Computed values

crystal  system  theory  remark  result
reaction AlH(acac)* → Al(acac)* + H* on Ir(111)  acac: acetylacetonate  r²SCAN+rVV10//rev-vdW-DF2  this method puts whole depositions too far uphill  ΔE of reaction with adsorbates at infinite separation 0.11 eV
the reaction CH3CCHC(CH3)O* → CH3CCHC(CH2)O* + H* on Co/Si-terminated CoSi(100)  -  rev-vdW-DF2  -  transition-state C–H bond length for the bond being broken 1.58 Å; magnitude of the imaginary frequency at the transition state in the rigid-slab approximation 827 1/cm; net adsorbate charge at the transition state from Bader analysis -1.80 e; E_ZPE(TS) − E_ZPE(IS) -0.12 eV